Formula & Symmetry & Functional & Result \\
\hline
SnHPO$_{3}$ & P$\bar{3}$ & r²SCAN+rVV10 & hole self-trapping energy 0.04 eV; depth of the self-trapped hole's level 0.79 eV \\
SnNaOF$_{3}$ & Pnma & r2SCAN meta-GGA & hole self-trapping energy 1.61 eV; depth of the self-trapped hole's level 3.51 eV \\
Ba$_{2}$SrO$_{6}$ & C2/m & r2SCAN meta-GGA & hole self-trapping energy 0.95 eV; depth of the self-trapped hole's level 2.27 eV \\
Ba$_{7}$Cl$_{2}$F$_{12}$ & P$\bar{6}$ & r2SCAN meta-GGA & hole self-trapping energy 1.12 eV; depth of the self-trapped hole's level 3.54 eV; hole hopping barrier 0.43 eV \\